First-principles data

tetragonal GaRu5Zr2Si2 (P4/mbm); r2SCAN; plasma frequency 2.45 eV; rms Fermi velocity 3.30 ×10⁵ m/s; resistivity times mean free path 30.9 ×10⁻¹⁶ Ω m²; lowest plasma frequency 1.51 eV; highest plasma frequency 3.67 eV; resistivity times mean free path along best axis 16.5 ×10⁻¹⁶ Ω m²